Calculated properties

DFT (PBE) run on hexagonal antiperovskite Ba3NSb (P6_3/mmc) (remark: doubtful) finished: orientationally averaged electronic relative permittivity ε_r,∞ = 10.54, isotropically averaged refractive index n(λ → ∞) = 3.247
RPBE run on ordered CdSe0.4Te0.6 (Cm), neutral Te vacancy (site 2 of 3), supercell of 30 atoms finished: computed maximum gap around the Fermi energy = 1.045 eV, computed occupied-unoccupied gap = 1.045 eV; vs expt.: undoped CdSe0.4Te0.6 (alloy): band gap = 1.32 eV (minimum of gap versus composition)
DFT (PBEsol) run on CdZnSSe (11-20) surface (P3m1), film 4.0 angstroms in thickness finished: electron affinity = 3.6 eV
r2SCAN meta-GGA run on BaZrO3 (I4/mcm), (100) surface, 6.0 Å film finished: average nearest-neighbour interatomic distance = 2.120 angstrom, slab thickness between the outermost nuclei = 4.822 angstrom, closest atom–atom distance = 1.920 angstrom
r2SCAN meta-GGA run on CoPd2Ni3 (010) surface (Amm2), film 3.7 angstroms in thickness finished: computed electronic band gap = 0.0 eV
TPSS run on SrPtAs (P63/mmc) (remark: doubtful) finished: electronic density of states near the Fermi level (within about 0.4 eV) = 0.521 states/eV per atom
DFT (PBEsol) run on TaNbCN (Pmm2), O dopant on a N site, dopant: O, 25% finished: electronic density of states near the Fermi level (within about 0.4 eV) = 0.444 states/eV per atom
SevenNet-0 (machine-learned potential) run on Li3AgC2O6 (P1) finished: G_Hill = 14.70 GPa, polycrystalline Young's modulus (Hill) = 38.85 GPa, max. Γ phonon freq. (computed cell) = 1491 cm-1, ν (Hill average) = 0.322, isotropic aggregate V_P = 4.330 km/s, polycrystalline transverse sound velocity = 2.219 km/s